Calculated properties

At the N12 level, AuKNa₂S₂ (Pnnm, No. 58) shows a bulk elastic modulus of 20 GPa. According to SevenNet-0+D3(BJ) (machine-learned potential), HIOTh (R3̄m, No. 166) has a bulk elastic modulus of 49 GPa. At the DFT (LDA) level, AlGaNP (Pmm2, No. 25) shows a bulk elastic modulus of 132 GPa. At the DFT (LDA) level, As₂Ca₂Sr (P3̄m1, No. 164) shows a bulk elastic modulus of 43 GPa. At the SevenNet-0 (machine-learned potential) level, Ge₂InLiO₆ (R3, No. 146) shows a bulk elastic modulus of 142 GPa. According to DFT (PBEsol), Ga₂In₂P₃Sb (R3m, No. 160) has a bulk elastic modulus of 65 GPa. According to DFT (PBEsol), BeTe₂Zn (I4̄2d, No. 122) has a bulk elastic modulus of 55 GPa. At the DFT (PBEsol) level, LaScSe₃ (Pnma, No. 62) shows a bulk elastic modulus of 65 GPa. At the HISS level, Al₂OS₅Si₂ (Cm, No. 8) shows a bulk elastic modulus of 91 GPa. At the PET-OMAD-S (machine-learned potential) level, AuPd₂V (P4/mmm, No. 123) shows a bulk elastic modulus of 192 GPa. At the DFT (r2SCAN) level, Nb₃Sb (Pm3̄n, No. 223) (pressurized to 4 GPa) shows a bulk elastic modulus of 199 GPa. At the DFT (PBEsol) level, Bi₆Cd₄O₁₃ (Amm2, No. 38) shows a bulk elastic modulus of 69 GPa. According to DFT (PBEsol), LaPtN (P42/mmc) has a bulk elastic modulus of 140 GPa. According to DFT (PBEsol), BaSr3ZnCd (Amm2) has a bulk elastic modulus of 19 GPa. At the PET-OMat-S (machine-learned potential) level, Pb₆SSe₅ (C2/m, No. 12) shows a bulk elastic modulus of 45 GPa. According to DFT (PBEsol), HfMoPtTi (P4mm, No. 99) has a bulk elastic modulus of 193 GPa. According to MACE-MPA-0 (machine-learned potential), Pb3Sn2Se2Te3 (R3m) has a bulk elastic modulus of 36 GPa. At the DFT (PBEsol) level, Hf₃MgN₄ (Pm3̄m, No. 221) shows a bulk elastic modulus of 259 GPa. According to DFT (PBEsol), CdMgTe₄Zn₂ (I4̄2m, No. 121) has a bulk elastic modulus of 44 GPa. According to DFT (PBEsol), AlAs₇Ga₃In₃ (R3m, No. 160) has a bulk elastic modulus of 62 GPa. At the HISS level, GeO₈SiSn₂ (I4̄m2, No. 119) shows a bulk elastic modulus of 246 GPa. According to DFT (PBEsol), BaPtZn (P6̄m2, No. 187) has a bulk elastic modulus of 60 GPa. At the DFT (PBEsol) level, AuZnZr₂ (I4/mmm, No. 139) shows a bulk elastic modulus of 125 GPa. According to DFT (PBEsol), Be₂CuGaSe₄ (I4̄2m, No. 121) has a bulk elastic modulus of 76 GPa. According to SevenNet-l3i5 (machine-learned potential), HfLaNaO₆Sn (R3, No. 146) has a bulk elastic modulus of 136 GPa. At the PET-OMat-S (machine-learned potential) level, CrGeN₂ (P6₃/mmc, No. 194) shows a bulk elastic modulus of 178 GPa. According to MACE-MPA-0 (machine-learned potential), NaLiAg2HfS4 (P-42m) has a bulk elastic modulus of 29 GPa. At the PET-OMAD-S (machine-learned potential) level, NbTi2C2 (R-3m) (remark: doubtful: the cell is unstable against strain in DFT) shows a bulk elastic modulus of 172 GPa. According to DFT (LDA), hexagonal niobium diboride has a bulk elastic modulus of 314 GPa. At the HISS level, Br₃Cl₃CsIn₂Y (P1, No. 1) shows a bulk elastic modulus of 6 GPa. At the PET-OMAD-S (machine-learned potential) level, CdHg₂S₅Zn₂ (R3m, No. 160) shows a bulk elastic modulus of 63 GPa. At the SevenNet-0 (machine-learned potential) level, MnNi₇ (Fm3̄m, No. 225) shows a bulk elastic modulus of 209 GPa.